The (0 1 0) surface plane of AuCu3Sn4 in No. 12 (t_film = 10.5 Å) was studied in r²SCAN (remark: doubtful: it includes the strain energy of another functional's geometry), where its E_surf equals 0.8 J m⁻².

AlGaN2 in No. 123 was studied in r²SCAN, where its cell volume per atom equals 9 Å3/atom.